Simulation summary

At the DFT-PBE level, Lu6TaNbO14 in C2/m (remark: doubtful: the cell and its end members may not have kept one structure) shows an enthalpy of mixing ΔH_mix from the Cmcm end members Lu3NbO7 and Lu3TaO7 of 0.092 meV/atom.